Simulation summary

Compound, Space group, System, Method, net spin moment [μB per atom], measured
copper thiochromite (CuCr2S4), Fd-3m, at 1.5 GPa, HSEsol, 0.76, "CuCr2S4 (spinel, Fd-3m) at ambient pressure: saturation moment per atom 0.654 μB (4 K)"
Mg2PrCu9, P63/mmc, -, LDA, 0.19, -
FeCo2Ni, P2/m, -, LDA, 1.59, -
ScFeGe, P-62m, -0.8% uniaxial strain along [0001], PBE, 0.59, -